| Formula | Symmetry | System | Functional | Remark | Average volume per atom [A^3/atom] |
|---|---|---|---|---|---|
| TiSnTe4 | Cmc21 | - | rev-vdW-DF2 | - | 29.9 |
| rhombohedral Al4Cu2Ag | No. 166 | - | DFT-r2SCAN | - | 16.6 |
| trigonal CrRuTlO6 | No. 149 | - | DFT-PBEsol | doubtful | 11.7 |
| monoclinic Te2PtS6 | No. 12 | under uniaxial strain of +1.5% in the [010] direction | rev-vdW-DF2 | - | 23.4 |
| trigonal In2Hg2MgSr | No. 164 | - | MS1 | - | 26.1 |
| MoW5Ir4Ni2 | Cm | +1.2% biaxial strain in the (001) plane | DFT-PBEsol | - | 14.4 |
| trigonal Rh8HfCd3 | No. 156 | - | AM05 | - | 15.7 |
| tetragonal In5PtHf | No. 123 | - | PET-OMat-S (machine-learned potential) | - | 22.7 |
| cubic AlCu7 | No. 225 | - | PET-OMAD-S (machine-learned potential) | - | 11.7 |
| trigonal Pd3Pt2Si4 | No. 156 | under 2.5 GPa pressure | HISS | - | 15.4 |
| tetragonal Ag4Ge | No. 125 | - | r2SCAN+SOC | - | 18.2 |
| orthorhombic HMnOF | No. 36 | - | DFT-r2SCAN | - | 11.2 |
| tetragonal Pt2PdTa3 | No. 123 | - | DFT-HSE06 | - | 16.0 |
| tetragonal AgAu | No. 141 | starting from the I41/amd structure | DFT-HSE06 | - | 17.6 |
| Hf2TiSiO8 | P2/m | at 6 GPa | PET-MAD-S 1.6 (machine-learned potential) | - | 10.5 |
| Ti3Ru2Fe | P4/mmm | at 6 GPa | DFT-PBEsol | - | 13.3 |